Crystal & Case & Functional & Remark & QCC C_Q for Zn-67 [MHz] & EFG asymmetry parameter η \\
\hline
a-InGaZnO4 (cooling rate 3 K/ps) & Zn atom (with a share of the trapped electrons; neighbours O at 2.06 and 2.08 Å; nearest metal Zn at 2.53 Å; 1.34 Å from the defect) at an O vacancy with one H 3.4 Å away (charge -1; as H on metal; the missing O was bonded to 2 Ga and 2 Zn; the metals nearest to the vacant site are Zn at 1.3 Å, Zn at 1.6 Å, Ga at 2.3 Å, In at 2.8 Å and Ga at 3.2 Å) & r²SCAN & such values missed their lab check; a learned potential made the glass; it may ionize in a larger cell; metals trap two of the electrons, and in HSE06 such forms are almost never as stable as charge +1; the sign means little, as η is near 1 & 22.9 & 0.92 \\
a-InGaZnO (In:Ga:Zn = 2:1:3) & Zn atom (bonded to 4 O; 3.69 Å from the defect) at interstitial H (charge +1; as a hydroxyl; nearest metals In at 2.6 Å, Ga at 2.6 Å, In at 2.7 Å, In at 3.1 Å and In at 3.2 Å) & r²SCAN & such values missed their lab check; a learned potential made the glass; includes a lasting rearrangement of the glass & 27.5 & 0.43 \\